We ran r2SCAN with HSE06 band edges on the Cd2SeTe(001)/Sm interface (remark: this method failed a lab check: a barrier's change between two contacts on one III–V crystal; this method failed a lab check: a barrier's change between two nitrides or other such compounds on Si or Ge; 4f levels left out) and found that its barrier height ΦBn is -0.00544 eV and its barrier height ΦBp is 1.10 eV.

We ran r2SCAN+rVV10 on CdTe(110) deposited on BiOCl(001) and found that its W_sep is 0.192 J m-2, its minimum atom–atom distance between film and substrate is 3.60 angstrom and its interface dipole is -0.0431 eV.